{"compound": "polar orthorhombic (Pca21) HfO2 with Al on 6.25% of the cation sites and compensating vacancies on 1.56% of the O sites", "system": "(111) film at +2% biaxial strain, one quasi-random Hf30Al2O63 cell, single domain, axis 1 the long one and 3 along the polarization as counted from fluorite", "method": "r2SCAN+rVV10", "remark": "not checked against measurements", "piezoelectric constant d33,f of a clamped film (along its normal) [pm/V]": 1.45}
{"compound": "Ti-doped polar orthorhombic ZrO2 (Pca2₁) with Ti on 6.25% of cation sites", "system": "(111) film at -2% biaxial strain, one quasi-random Zr30Ti2O64 cell, uniform polarization reversal through the tetragonal structure", "method": "LDA", "remark": "the same calculation in r2SCAN+rVV10 missed its lab check; real films switch at far lower fields", "intrinsic coercive field from the path's steepest slope (forward) [MV/cm]": 9.7, "intrinsic coercive field from the path's steepest slope (backward) [MV/cm]": 10.3}
{"compound": "SiO2 on Si0.75Ge0.25(110) strained to Si", "system": "Si atom (bonded to 4 O at 1.61 to 1.63 Å; 3.2 Å from the defect's centre; 2.4 Å into the amorphous SiO2 from the interface) at interstitial H (charge -1; at the interface) in a stack", "method": "PBEsol ΔSCF on HSE06 geometries", "remark": "atoms' shifts narrowly missed their lab check; one small model of the interface; the frozen core made Si's shifts 12% too large in test molecules; includes this model's interface dipole", "core-level Si 2p binding-energy shift (relative to the mean line inside the Si0.75Ge0.25 without the defect) [eV]": 2.83, "initial-state part of the Si 2p shift (relative to the mean line inside the Si0.75Ge0.25 without the defect) [eV]": 0.85, "final-state (screening) part of the Si 2p shift (relative to the mean line inside the Si0.75Ge0.25 without the defect) [eV]": 1.98}
{"compound": "the aqueous equilibrium [Cu(H2O)6]²⁺ + C2H4O7P2⁴⁻ ⇌ [Cu(C2H5O7P2)(OH)(H2O)2]²⁻ + 3 H2O", "system": "ligand, in any protonation state: 1-hydroxyethane-1,1-diphosphonate", "method": "r2SCAN-D4/SMD//B3LYP-D4 with no outer waters", "remark": "the same calculation in ωB97M-V/SMD missed its lab check; the method's mean absolute error on like measurements is 8.8 log units", "log10 of the binding constant at 25 °C": 36.7}
{"compound": "m-phase HfO2(001) contacted on both sides by TaN(001)", "system": "N atom (bonded to 6 Ta at 2.12 to 2.40 Å; 2.2 Å into the electrode from the electrode's outer plane) in a stack", "method": "LAK ΔSCF on r2SCAN geometries", "remark": "atoms' shifts narrowly missed their lab check; one small model of the interface; the stack has a lower, rebuilt form", "core-level N 1s binding energy (from the Fermi level, calibrated to one measured line) [eV]": 398.00, "core-level N 1s binding-energy shift (relative to the mean line inside the electrode) [eV]": 0.36}
{"compound": "HF adsorbed on bare Pd(111)", "system": "coverage 0.95 per nm², intact", "method": "rev-vdW-DF2", "remark": "the same calculation in r2SCAN+rVV10 missed its lab check", "adsorption energy (negative if bound) [eV]": -0.19}
{"compound": "pair of neutral Cl and Rb atoms in vacuum", "system": "lowest electronic state found, relative to the separate atoms", "method": "scalar-relativistic MP2", "remark": "not checked against measurements", "interaction energy (1.5 Å apart) [eV]": 20.29, "interaction energy (1.6 Å apart) [eV]": 13.68, "interaction energy (1.8 Å apart) [eV]": 4.927, "interaction energy (2 Å apart) [eV]": 0.074, "interaction energy (2.2 Å apart) [eV]": -2.491}
{"compound": "a-HfO2 on a-InGa3Zn2O8", "system": "Ga atom (bonded to 3 O at 1.75 to 1.83 Å and 1 F at 1.92 Å; bonded to the added F; 1.1 Å into the amorphous InGa3Zn2O8 from the interface) at an O vacancy with added F (charge +1; 0.8 Å into the amorphous InGa3Zn2O8 from the interface) in a stack", "method": "HSE06 ΔSCF", "remark": "atoms' shifts narrowly missed their lab check; one small model of the interface; includes a wider rearrangement of the stack", "core-level Ga 2p binding-energy shift (relative to the mean line inside the amorphous InGa3Zn2O8 without the defect) [eV]": 0.09}